Calculated properties

The reaction O-[C4H12NSi]* + Mo(NMe2)4 → O-Mo(NMe2)3* + [C4H12NSi]NMe2 (Mo(NMe2)4 = tetrakis(dimethylamido)molybdenum) at a full inhibitor layer of bis(dimethylamino)dimethylsilane (bound by SiMe2(NMe2)2 + H* → SiC4H12N* + C2H7N; 1.8 per nm²), less one molecule per cell, on amorphous Al2O3 film surface with an areal OH density of 7.2/nm² (1.11 nm² of surface per supercell) was studied in rev-vdW-DF2//r²SCAN+rVV10 (remark: not checked against measurements; one patch of a glass that a learned potential made; the slab has a lower form), where its ΔE_r for forming the adsorbed products from the non-interacting reactants equals 0.95 eV and its energy of the separated products relative to the separated reactants equals 0.61 eV.

Within PBEsol on r²SCAN+rVV10 geometries, a free-standing (100) slab of nonpolar orthorhombic (Pbcn) ZrO2 with 2 cation layers (Miller indices referred to a 5.0 × 5.6 × 5.2 Å cell, clean surface) (remark: not checked against measurements; the Pbcn crystal isn't quite a minimum; the film left that phase as it relaxed, and what it became depends on the search) is found to have a slab energy in excess of the bulk crystal divided by the total area of both surfaces of 1.144 J/m², an energy with respect to the bulk monoclinic (P21/c) phase of 1198.9 meV per cation and an absolute value of the vacuum-level discontinuity across the film of 0.00 eV.

An O atom (neighbours Zn at 1.96 Å (which has 2 O), Zn at 1.97 Å (4 O), In at 2.16 Å (6 O), In at 2.23 Å (5 O); 3.18 Å from the defect) at interstitial H (charge -1; as H on metal; nearest metals Zn at 1.6 Å, Ga at 2.4 Å, Ga at 2.6 Å, Zn at 3.3 Å and Zn at 3.4 Å) in a-InGaZnO4 (cooling rate 270 K/ps) was studied in HSE06 on r²SCAN geometries (remark: such values missed their lab check; a learned potential made the glass; usually not the lowest form at this charge; includes a lasting rearrangement of the glass), where its C_Q (e²qQ/h) of ¹⁷O equals 1.73 MHz and its EFG asymmetry parameter η equals 0.59.

Mg/Si co-substituted GaN in the layered hexagonal phase, kept flat, with cation-site fractions of 4.17% and 4.17%, respectively (fully relaxed Ga44Mg2Si2N48 supercell, one special quasi-random structure) was studied in HSE06 on r²SCAN+rVV10 geometries (remark: this method missed its lab check), where its computed band gap E_g (counting any defect levels) equals 2.77 eV.

A free-standing [111] nanowire (d = 0.98 nm) of Ta (space group #229) (12 atoms/cell) was studied in r2SCAN meta-GGA (remark: magnetic here, unlike the bulk, perhaps spuriously), where its mean change in bond length after relaxation, relative to the as-cut structure equals -2.8 % and its greatest width of the nanowire between atomic centres equals 7.7 Å.

Within transition-state theory on r²SCAN+rVV10, the etch step (*O)2SiF2 + CHF3(g) → (*O)SiF3 + *OCHF2 (CHF3 breaking the Si-O back bond) on non-crystalline SiO2 bearing 4.1 fluorine atoms per nm² (Si site with initial bond lengths Si-F 1.56, 1.58 Å and Si-O 1.60, 1.61 Å, breaking the 1.61 Å bond, 1.45 nm² cell) (remark: this method missed its lab check on barriers; one patch of a glass that a learned potential made; one site of one small amorphous model; the surface is metastable, as it has a lower form) is found to have a log10 of the elementary-step rate per free surface site in s⁻¹ from the gas at p = 1 Torr and T = 25 °C of -35.5, a log10 of the elementary-step rate per free surface site in s⁻¹ from the gas at p = 1 Torr and T = 250 °C of -19.6, a log10 of the elementary-step rate per free surface site in s⁻¹ from the gas at p = 1 Torr and T = 600 °C of -10.9, a log10 of the rate constant in s⁻¹ for passage from the adsorbed state through the TS at 25 °C of -30.8, a log10 of the rate constant in s⁻¹ for passage from the adsorbed state through the TS at 250 °C of -12.6 and a log10 of the rate constant in s⁻¹ for passage from the adsorbed state through the TS at 600 °C of -3.0.

Mo_5 cluster on the clean m-HfO2(-111) surface (best structure from the search, no reaction with the substrate) was studied in r²SCAN+rVV10 (remark: this method missed its lab check; rests on an intact structure that is metastable against reacting with the surface), where its cluster binding energy per atom vs. separated adatoms on the surface (positive = bound) equals 2.36 eV and its ΔE for detaching one adatom to infinite separation on the surface equals 2.93 eV.

Within PBEsol + Landauer transport, the C11b MoSi2(110) / 3 atomic planes of Ta-terminated rock-salt TaN(111) / C11b MoSi2(110) junction (listed from the bottom up, matched at 3:7:3 surface cells, strained by up to 3.3%, each crystal's close-packed rows turned from the last one's by 19° then 19°) (remark: the same calculation in r2SCAN missed its lab check on sharp joins of pure metals; an idealized interface; sensitive to the cell, as the crystal has few channels) is found to have an area-specific resistance of 16.0 fΩ m², a mean reflection coefficient for electrons of 66.4 % and a Landauer conductance per unit cross-sectional area of 0.04161 ×10¹⁵ S/m².

Within LAK on r²SCAN geometries, an O atom (bonded to 1 Ga and 2 Zn at 1.83 to 1.97 Å) in amorphous In-Ga-Zn oxide (In:Ga:Zn = 1:3:6) (defect-free, quenched sample 4) (remark: such values missed their lab check; a learned potential made the glass) is found to have a C_Q (e²qQ/h) of ¹⁷O of 5.85 MHz.

Within RPBE//rev-vdW-DF2, a (100)-oriented intermetallic Al3Sc surface (space group #221) (outer planes as cut: Al2/AlSc/Al2/AlSc at depths of 0.0/2.0/4.1/6.1 Å) (remark: not checked against measurements) is found to have a surface energy per unit area (at mid-range chemical potentials) of 1.22 J/m².

Within r²SCAN+rVV10, one Ir atom on free-standing graphene with a V_1 defect (single C vacancy) (adsorption site, 71-atom periodic sheet) is found to have a work function on the side with the atom of 4.02 eV.

the reaction Mo(CO)6* → Mo(CO)5* + CO* on Si-terminated tetragonal MoSi2(112) precovered with 15.7 Si per nm² (slab area 1.65 × 10⁻¹⁴ cm² per cell) was studied in harmonic transition-state theory on r²SCAN+rVV10//rev-vdW-DF2 (remark: the same calculation in rev-vdW-DF2 missed its lab check on clean surfaces' barriers; the surface itself rearranges; the layer rearranges into a lower form than its reference; the barrier may be far too high, as the path may not begin at the reactant's lowest pose; the search may have missed a lower arrangement of the layer; the layer is metastable; the barrier may be far too high, as the top wasn't joined to the reactant; no saddle, as the path falls straight to the products), where its log10 of the forward rate coefficient in s⁻¹ at 200 °C equals 7.8, its log10 of the forward rate coefficient in s⁻¹ at 300 °C equals 8.6, its log10 of the forward rate coefficient in s⁻¹ at 400 °C equals 9.1 and its log10 of the reverse rate coefficient in s⁻¹ per surface site at 300 °C, for unit coverages of the reacting species equals 5.4.

*BH2F → *BHF + *H over Ru(0001) was studied in optB88-vdW//rev-vdW-DF2 (remark: the same calculation in rev-vdW-DF2 missed its lab check; a reactant or product has no intact minimum), where its apparent activation energy relative to the gas-phase reactant equals -1.91 eV.

Within HSE06 hybrid DFT, the (Ti_{In} + V_{In}) complex in bixbyite In2O3 (space group #206) (charge -1, spin 1/2, on the In site with 6 O at a mean 2.18 Å and the In site with 6 O at a mean 2.19 Å, about C1 symmetry, nucleus: O with 4 In at 2.17 to 2.25 Å, 2.72 Å from the atom with the most spin) (remark: this charge is never the stable one) is found to have a principal component of A(¹⁷O) with the smallest absolute value of 3.79 MHz, a principal component of A(¹⁷O) with the second-largest magnitude of 4.00 MHz, an oxygen-17 hyperfine interaction tensor eigenvalue farthest from zero of -22.4 MHz and a core contribution to the ¹⁷O Fermi contact term of 7.30 MHz.

Within r2SCAN meta-GGA, a Ga atom (bonded to 4 O; 3.67 Å from the defect) at an O vacancy (charge 0; the missing O was bonded to 2 In and 2 Zn; nearest metals In at 1.6 Å, Zn at 1.8 Å, Zn at 2.1 Å, In at 2.3 Å and Ga at 3.7 Å) in amorphous mixed oxide of indium, gallium and zinc in the atomic proportions 5:1:6 (remark: not checked against measurements; a learned potential made the glass; with the core hole its sign may differ) is found to have a Ga 1s binding energy shift without final-state effects, relative to the Ga average in the defect-free film of 0.01 eV and a Ga 1s binding energy shift in the initial-state approximation, relative to the same atom without the defect of 0.10 eV.

the reaction in which OH⁻ cleaves the B–F bond of [BF3-F]⁻ dissolved in water (3 more waters included explicitly, 1 mol dm⁻³ etchant, proceeds directly with no adduct) was studied in DLPNO-CCSD(T)/CBS//B3LYP-D4 plus ωB97M-V/SMD solvation (remark: this method missed its lab check; the change with temperature is unreliable; continuum solvation is poor at so high a charge), where its base-10 logarithm of the per-bond Eyring rate in s⁻¹ at 80 °C and an etchant concentration of 1 mol L⁻¹ equals -17.8.